DFT results

Q: What does HSE06-D3(BJ) on r2SCAN+rVV10 geometries give for a bilayer of α-In2Se3-type Ga2S3 (fourfold side down) midway between AbBcA BcCaB and AbBcA CaAbC stacking (site letters run upward through the stack, cations lowercase and anions uppercase) (remark: not checked against measurements; sensitive to the layer spacing, which this method didn't relax)?
A: The energy relative to AbBcA BcCaB stacking is 22.46 meV per unit cell.